Calculations on interstitial O in a stack of amorphous HfO2 between W(110) electrodes with 6.2 more O per nm² (1.3 Å from the electrode's outer plane at interface 1, 8.8×10¹³ per cm²) with r2SCAN (remark: one site in one model; includes a wider rearrangement of the stack; only its sign was checked against measurements) yield a change in electron barrier height, ΔΦ_B,n (positive = higher EWF) of -0.04 eV.

Calculations on perovskite BaTiO3 with 1 Sc for Ti and 1 Ta for Ti in 8 formula units (lowest arrangement found, stress-free, space group Cm, pseudocubic axes a ≤ b ≤ c, single domain at 0 K and fixed strain) with PBEsol (remark: the same calculation in r2SCAN+rVV10 missed its lab check; the cell is polar, so this may be a frozen ferroelectric's response) yield a directionally averaged static relative permittivity ε_r of 56.9, a static relative permittivity along the a axis of 69.2, a static dielectric tensor component ε_bb of 69.2 and a c-axis static κ of 32.3.

With r2SCAN+rVV10//rev-vdW-DF2, we obtain for an adlayer of CO on Si-terminated TiSi(210) (axes b < c < a) (0.97 nm² cell) (remark: not checked against measurements) a ΔE_ads per adsorbate (mean, 1.0 nm^-2, negative = exothermic) of -1.45 eV, a ΔE_ads per adsorbate (mean, 2.1 nm^-2, negative = exothermic) of -1.47 eV, a ΔE_ads per adsorbate (mean, 4.1 nm^-2, negative = exothermic) of -1.38 eV, a ΔE_ads per adsorbate (mean, 6.2 nm^-2, negative = exothermic) of -1.34 eV, a ΔE_ads per adsorbate (mean, 8.2 nm^-2, negative = exothermic) of -1.32 eV and a ΔE_ads per adsorbate (mean, 9.2 nm^-2, negative = exothermic) of -1.26 eV.

With HSE06 (partly with r2SCAN force constants) + T-matrix and Boltzmann transport, we obtain for H_i in diamond-cubic Ge (space group Fd-3m) (charge +1, no free-carrier scattering, 1e20 defects/cm³) (remark: the same calculation in r2SCAN missed its lab check on dopants that give free carriers; rough, as an atom is too loosely held to be harmonic) a mean phonon-defect scattering rate τ⁻¹ at a frequency of 0.5 THz of 0.0032 ns⁻¹, a mean phonon-defect scattering rate τ⁻¹ at a frequency of 1 THz of 0.054 ns⁻¹, a mean phonon-defect scattering rate τ⁻¹ at a frequency of 1.5 THz of 0.74 ns⁻¹, a mean phonon-defect scattering rate τ⁻¹ at a frequency of 2 THz of 42 ns⁻¹, a mean phonon-defect scattering rate τ⁻¹ at a frequency of 3 THz of 13 ns⁻¹ and a mean phonon-defect scattering rate τ⁻¹ at a frequency of 4 THz of 4.4 ns⁻¹.

With r2SCAN ΔSCF on r2SCAN+rVV10 geometries, we obtain for a surface Ti atom (bonded to 10 Si, and to Ru of the adsorbate; 2.1 Å below the adsorbate-free surface's top heavy atom) beside reacted RuO4 (split into O3Ru (on Si and Ti) and O (on Si and Ti)) on clean C54-TiSi2(001) (coverage 0.64 per nm²) (remark: its lab check passed, but had no case like this; the thin slab distorts; the surface is metastable, as it has a lower form; other products may be lower) a titanium 2p3/2 core-electron binding energy shift (ΔCEBE) from the same level in the substrate of 0.34 eV, an initial-state term of ΔE_B(Ti 2p3/2) relative to the substrate line of 0.49 eV and a final-state (screening) contribution to the Ti 2p3/2 binding energy shift from the substrate line of -0.15 eV.

Calculations on electron-impact ionization of [ZnCl2]2(g) with fragmentation (ion: ZnCl2⁺, neutral: ZnCl2, outgoing electrons: 2) with B2GP-PLYP-D3(BJ)//ωB97X-D3(BJ) (remark: not checked against measurements) yield a minimum energy thermochemically required for the reaction at 0 K of 12.63 eV.

Calculations on the surface step Ir(CH2CHCH2)* + O* → Ir(CH2CCH2)* + OH* on the (211) face of iridium with harmonic transition-state theory on optB88-vdW//rev-vdW-DF2 (remark: the same calculation in rev-vdW-DF2 missed its lab check on barriers) yield a log10 k_fwd (s⁻¹ per site, unit coverages) at 200 °C of -4.6, a log10 k_fwd (s⁻¹ per site, unit coverages) at 300 °C of -1.6, a log10 k_fwd (s⁻¹ per site, unit coverages) at 400 °C of 0.6 and a 300 °C reverse rate constant per site at unit coverages, log10(k/s⁻¹) of -0.4.

With transition-state theory on RPBE, we obtain for a single Co adatom on Co(0001) with 25% of the surface-layer atoms replaced by Zr (remark: not checked against measurements; the added element's arrangement is assumed; the prefactor is assumed, and may be tenfold off) an atomic exchange rate per path, adatom with surface atom, at 25 °C of 2.4e-08 s⁻¹, an atomic exchange rate per path, adatom with surface atom, at 100 °C of 0.00032 s⁻¹, an atomic exchange rate per path, adatom with surface atom, at 250 °C of 16 s⁻¹ and an atomic exchange rate per path, adatom with surface atom, at 400 °C of 6600 s⁻¹.